Simulation summary

We ran DFT (r2SCAN) on mercury osmium oxide (Hg$_2$OsO$_6$) [P4$_2$/mnm, #136] and found that its volumetric mass density is 9.39 g/cm3, its E$_{compound}$ − E$_{competing}$ phases is 190 meV atom⁻¹, its cohesive energy per atom is 3.46 eV per atom and its DOS at the Fermi level is 0.07 per eV per atom.